Calculated properties

With DFT (PBEsol), we obtain for rhombohedral ordered Mg₀.₂₅Hg₀.₅Zn₀.₂₅S in R3m a θ_D from the mean sound velocity of 214.6 K. Calculations on monoclinic Ca₂O₂Cl₃ in C2/m with hybrid DFT (HSE06) yield a θ_D from the mean sound velocity of 253.5 K.